First-principles data

aluminium nitride (AlN) [#186], struck N lattice atom, wurtzite structure, bonded to 4 Al, 192-atom cell at 0 K, kicked along [0.11 0.08 -0.19 -1], 10° from pointing at a bonded neighbour, on a line that passes 0.3 Å from the Al atom 1.9 Å ahead; r2SCAN molecular dynamics; peak kinetic energy of the most energetic secondary recoil for a primary recoil of 11.9 eV 6.0 eV; peak kinetic energy of the most energetic secondary recoil for a primary recoil of 14.3 eV 7.4 eV; peak kinetic energy of the most energetic secondary recoil for a primary recoil of 17.2 eV 9.3 eV; peak kinetic energy of the most energetic secondary recoil for a primary recoil of 20.6 eV 11.4 eV; peak kinetic energy of the most energetic secondary recoil for a primary recoil of 24.8 eV 14.2 eV; peak kinetic energy of the most energetic secondary recoil for a primary recoil of 29.7 eV 17.3 eV
O2 adsorbed on amorphous InGaZnO4 with 6.9 OH per nm², coverage 0.86 per nm², intact; rev-vdW-DF2//r2SCAN+rVV10 (remark: not checked against measurements; one small patch, and a learned potential made the glass; the surface is metastable, as it has a lower form); adsorption energy (negative if bound) -0.14 eV
gas-phase dissociative electron attachment e⁻ + Se(vinyl) → Se⁻ + C2H3; ωB97M-V//ωB97X-D3(BJ) (remark: not checked against measurements); thermodynamic energy threshold E_thr at 0 K 1.21 eV
a free-standing (001) film of 10 cation layers cut from rutile (P42/mnm) TiO2, bare; r2SCAN+rVV10 (remark: not checked against measurements; these methods wrongly put other TiO2 phases below rutile); relative energy with respect to the bulk rutile phase (P42/mnm) 437.9 meV per cation